Computed values

| Crystal | Case | Theory | Remark | Change in adsorption energy relative to the clean surface (positive = weaker binding) [eV] |
|---|---|---|---|---|
| SiH3SiH2 at Si-terminated MoSi2(112) (tetragonal polymorph) precovered by 1.8 C6H6 per nm² | periodic surface cell of 1.65 square nanometres | r2SCAN+rVV10//rev-vdW-DF2 | the same calculation in rev-vdW-DF2 missed its lab check on clean surfaces; the clean surface's cell may differ in width | 0.22 |
| SiH3SiH2 adsorbed on Si-terminated NbSi2(10-12) precovered with 6.5 Br per nm² | 1.53 nm² cell | RPBE//rev-vdW-DF2 | the same calculation in rev-vdW-DF2 missed its lab check on clean surfaces; the surface itself rearranges; the layer rearranges into a higher form than its reference, and a lower one may exist; an adsorbed state may be short-lived; the clean surface was searched harder than the layer | 1.12 |
| atomic H adsorbed on Mo(321) precovered with 1.8 C6H6 per nm² | 1.67 nm² cell | r2SCAN+rVV10//rev-vdW-DF2 | the same calculation in rev-vdW-DF2 missed its lab check on clean surfaces; the clean surface's cell may differ in width | 0.07 |
| CH3 surface species on the mixed Al–Sc termination of Al3Sc(111) with cyclopentadienyl (Cp) preadsorbed at an areal density of 3.0 nm⁻² | periodic surface cell of 2.03 square nanometres | rev-vdW-DF2 | this method missed its lab check on clean surfaces; the surface itself rearranges; may include a further rebuilding of the surface; the clean surface's cell may differ in width | 0.17 |
| SiH3CH3 adsorbed on Si-terminated CoSi2(111) precovered with 3.4 (EtCp) per nm² | 1.49 nm² cell | optB88-vdW//rev-vdW-DF2 | the same calculation in rev-vdW-DF2 missed its lab check on clean surfaces; the layer has a lower arrangement that the search missed; the clean surface's cell may differ in width | -0.09 |
| Al(CH3CH(CH2)CH3)3 adsorbed on Al/Ni-terminated NiAl(110) precovered with 3.0 (EtCp) per nm² | periodic surface cell of 1.64 square nanometres | optB88-vdW//rev-vdW-DF2 | the same calculation in rev-vdW-DF2 missed its lab check on clean surfaces; an adsorbed state may be short-lived; it binds differently on the clean surface | 0.18 |
| SiHCl3 on Si-terminated Mo3Si(110) with 3.7 preadsorbed N(CH3)2 per nm² | periodic surface cell of 1.35 square nanometres | rev-vdW-DF2 | this method missed its lab check on clean surfaces; the search may have missed a lower arrangement of the layer; it binds differently on the clean surface | 0.14 |
| Ru(chd)(CO)3 adsorbed on Ru(10-15) precovered with 1.2 chd per nm² | 1.69 nm² cell, chd: 1,3-cyclohexadiene | rev-vdW-DF2 | this method missed its lab check on clean surfaces; an adsorbed state may be short-lived; it may split as it lands | 0.55 |
| SiH3CH3 adsorbed on the Ni/Si-terminated (111) surface of NiSi precovered with 1.9 Me-amd per nm² | 1.54 nm² cell, Me-amd: N,N'-dimethylacetamidinate | RPBE//rev-vdW-DF2 | the same calculation in rev-vdW-DF2 missed its lab check on clean surfaces; the clean surface's cell may differ in width | 0.06 |
| Si3H8 surface species on the mixed Co–Si termination of CoSi(100) with cyclopentadienyl (Cp) preadsorbed at an areal density of 1.9 nm⁻² | periodic surface cell of 1.56 square nanometres | RPBE//rev-vdW-DF2 | the same calculation in rev-vdW-DF2 missed its lab check on clean surfaces; an adsorbate has partly split; an adsorbed state may be short-lived; it may split as it lands; the clean surface's cell may differ in width | 0.76 |
| atomic H adsorbed on Ir(111) precovered with 2.5 hfac per nm² | 1.61 nm² cell, hfac: hexafluoroacetylacetonate | RPBE//rev-vdW-DF2 | the same calculation in rev-vdW-DF2 missed its lab check on clean surfaces; the clean surface's cell may differ in width | 0.12 |
| SiH3Cl adsorbed on Si-terminated MnP-type RhSi(011) (axes b < a < c) precovered with 15.2 F per nm² | periodic surface cell of 1.58 square nanometres | rev-vdW-DF2 | this method missed its lab check on clean surfaces; the surface itself rearranges; the layer rearranges into a lower form than its reference; an adsorbed state may be short-lived; the layer has a lower arrangement that the search missed; may include a further rebuilding of the surface; the layer is metastable; the clean surface was searched harder than the layer; it binds differently on the clean surface | 0.35 |
| NH2 adsorbed on the (111) surface of Rh precovered with 2.5 Me-amd per nm² | 1.57 nm² cell, Me-amd: N,N'-dimethylacetamidinate | r2SCAN+rVV10//rev-vdW-DF2 | the same calculation in rev-vdW-DF2 missed its lab check on clean surfaces; the slab's lower magnetic state isn't used; the clean surface's cell may differ in width | 0.14 |
| Cu(acac)2 adsorbed on Al-terminated θ-CuAl2(001) precovered with 10.9 O per nm² | 1.83 nm² cell, acac: acetylacetonate | r2SCAN+rVV10//rev-vdW-DF2 | the same calculation in rev-vdW-DF2 missed its lab check on clean surfaces; the surface itself rearranges; the layer rearranges into a lower form than its reference; an adsorbed state may be short-lived; it may split as it lands; the layer has a lower arrangement that the search missed; the clean surface was searched harder than the layer; it binds differently on the clean surface | 0.14 |
| C2(ads) on (Al,Co)-terminated CoAl(110) with AlCl(ads) already present at 6.6 nm⁻² | periodic surface cell of 0.91 square nanometres | optB88-vdW//rev-vdW-DF2 | the same calculation in rev-vdW-DF2 missed its lab check on clean surfaces; the program warned about an electronic state | 0.20 |
| adsorbed SiHCl3 on the mixed Ru/Si-terminated (110) surface of CsCl-type RuSi with a precoverage of 14.4 Si atoms per nm² | periodic surface cell of 0.97 square nanometres | optB88-vdW//rev-vdW-DF2 | the same calculation in rev-vdW-DF2 missed its lab check on clean surfaces; an adsorbed state may be short-lived; it may split as it lands; it binds differently on the clean surface | -0.10 |